freestanding Ga$_{2}$O$_{3}$ membrane with (100) faces and 6 cation layers, taken from the β polymorph (C2/m), indices defined for lattice constants 12.2, 3.0, 5.8 Å, nothing adsorbed by LDA on r²SCAN+rVV10 geometries (remark: not checked against measurements) => surface energy per unit area (mean of both faces) 0.8 J m-2, energy relative to the bulk β (C2/m) phase 142.4 meV per cation, absolute electrostatic potential energy difference between the vacuum regions on either side of the slab 0.00 eV
reaction TiH(N(CH3)2)2Cl* → Ti(N(CH3)2)2Cl* + H* on Al-terminated Al3Ti(110) by optB88-vdW//rev-vdW-DF2 (remark: this method puts whole depositions too far uphill) => reaction energy E$_{rxn}$, non-interacting separate adsorbates 0.30 eV
step Mo(OH)* + H* ⟶ H$_{2}$O* + Mo* on the Mo(110) slab by rev-vdW-DF2 (remark: the saddle is only one stage's, and another may be higher; DFT didn't follow the whole path) => d$_{TS}$(Mo-O), breaking bond 2.20 Å, oxygen-hydrogen distance in the activated complex (bond being formed) 1.27 Å, ν‡ (magnitude of the imaginary frequency, fixed slab) 1292 cm^-1, net Bader charge of the adsorbate at the transition state -0.23 e, change in forward activation energy on including zero-point energy -0.07 eV
α-Al2O3 (space group R-3c), Ge on Al's site next to interstitial O, charge -1, atom: O with 3 Al at 1.87 to 2.13 Å, 1 Ge at 1.88 Å and 4 O at 2.15 to 2.42 Å, part of the defect by r2SCAN => ground-state Bader charge of O -1.51 e, O Bader charge variation ΔQ with respect to the perfect lattice 0.17 e
gas-phase DEA channel AlCl(OH) + e⁻ → AlCl⁻ + OH by PBE0-D3(BJ)//ωB97X-D3(BJ) (remark: not checked against measurements) => thermodynamic threshold energy at 0 K 3.12 eV
Ru(C6H6)(chd) adsorbed on Ru(0001) precovered with 2.5 CN per nm², 1.59 nm² cell, chd: 1,3-cyclohexadiene by rev-vdW-DF2 => adsorbate net charge from Bader charge analysis 0.10 e, adsorbate-induced work function change -1.30 eV, top harmonic vibrational frequency of the adsorbed species 3104 cm^-1
GaP (space group F$\bar{4}$3m), Ga-site Si at the (111) ISF, charge state +1 by PBEsol on rescaled r²SCAN geometries (VASP) (remark: not checked against measurements; uncertain by about 0.005 eV from the potential step across the fault) => dopant segregation energy at the site closest to the fault plane, taken from the side of the polar fault with the lower dopant energy, negative values meaning segregation is favored 0.000 eV, dopant segregation energy at the most favorable site near the fault, taken from the side of the polar fault with the lower dopant energy, negative values meaning segregation is favored -0.011 eV
In-Ga-Zn oxide (amorphous, 4:1:1 metal atomic ratio), O atom (bonded to 3 In and 1 Zn; 3.61 Å from the defect) at interstitial H (charge +1; as a hydroxyl; nearest metals Zn at 2.4 Å, In at 2.5 Å, In at 2.6 Å, In at 2.7 Å and In at 2.7 Å) by LAK on r²SCAN geometries (remark: such values missed their lab check; a learned potential made the glass) => ¹⁷O NMR quadrupolar coupling parameter C_Q -2.79 MHz
a 5-layer stack of BN in Ab Bc Ab Ba Ac stacking, sites lettered from the bottom, anions in capitals by rev-vdW-DF2 (remark: not checked against measurements) => distance between neighboring atomic planes at the interface of layers 1 and 2 from the bottom 3.271 Å, distance between neighboring atomic planes at the interface of layers 2 and 3 from the bottom 3.258 Å, distance between neighboring atomic planes at the interface of layers 3 and 4 from the bottom 3.271 Å, distance between neighboring atomic planes at the interface of layers 4 and 5 from the bottom 3.269 Å
2H-WS$_{2}$ (space group P6$_{3}$/mmc), zinc incorporated on the tungsten sublattice, growth conditions chosen to minimise the dopant's formation energy, chemical potentials of -1.95 eV (Zn) and -2.74 eV (W) referenced to the elements by r²SCAN+rVV10 with HSE06 band edges (remark: the defect may not keep this charge in a larger cell; not checked against measurements) => energy of formation for net charge +2 with the electron chemical potential at the VBM 5.08 eV, energy of formation for net charge +1 with the electron chemical potential at the VBM 4.59 eV
(Zn, Ti)-codoped w-AlN with Zn on 8.33% and Ti on 8.33% of cation sites, (0001)-oriented film at +3% biaxial strain, single Al$_{40}$Zn$_{4}$Ti$_{4}$N$_{48}$ special quasirandom structure by r2SCAN (remark: not checked against measurements) => unit-cell dimension a 3.235 Å, cell length c 4.884 Å
reaction CH3CH2CH2CH* → CH3CH2CH2C* + H* on Si-terminated ZrSi2(021) (axes c < a < b) by harmonic transition-state theory on optB88-vdW//rev-vdW-DF2 (remark: the same calculation in rev-vdW-DF2 missed its lab check on barriers) => log10(k$_{1}$/s⁻¹), forward step, T = 200 °C 5.4, log10(k$_{1}$/s⁻¹), forward step, T = 300 °C 6.7, log10(k$_{1}$/s⁻¹), forward step, T = 400 °C 7.6, lg(k$_{rev}$/s⁻¹) at 300 °C, site-normalised, unit coverages 3.8
ZrO$_{2}$:Ba (Pca2₁, 3.12% cation-site substitution, 1.56% of O sites vacant for charge balance), (001)-oriented film at +1% biaxial strain, single Zr$_{31}$BaO$_{63}$ special quasirandom structure by r²SCAN+rVV10 => average Born effective charge of Ba 2.85 e, average Born effective charge of Zr 5.35 e, average Born effective charge of O -2.68 e
originally adsorbate-free amorphous InGaZnO$_{4}$ following oxygen-to-chlorine exchange (3.4 O removed per nm², 2 Cl added per O removed), removal of one surface atom as InCl3(g), surface area of 1.16 nm² per cell by HSE06//r²SCAN+rVV10 (remark: not checked against measurements; a rebuilt layer, which a real surface needn't reach; an upper bound; one patch of a glass that a learned potential made) => energy of removal at the most favourable site found, using surface ligands where any are needed 3.10 eV
rock-salt MgO, nitrogen incorporated on the oxygen sublattice, charge state +1, 2 unpaired electrons, free-carrier scattering neglected, defect concentration 1 × 10²⁰ cm⁻³, T = 300 K, RTA by r²SCAN + T-matrix and Boltzmann transport (remark: this method missed its lab check on dopants that give free carriers; the defect's scattering is probably a little low; leaves out scattering by the defect's spin or reorientation) => phonon frequency at 50% cumulative lattice thermal conductivity 6.2 THz, MFP below which phonons contribute 50% of the lattice thermal conductivity 26 nm
V_S–V_S (adjacent, opposite faces) in free-standing 1T-ZrS$_{2}$ monolayer by r²SCAN+rVV10 (remark: a further charge may be stable) => lowest-energy charge state for a mid-gap Fermi level 2 e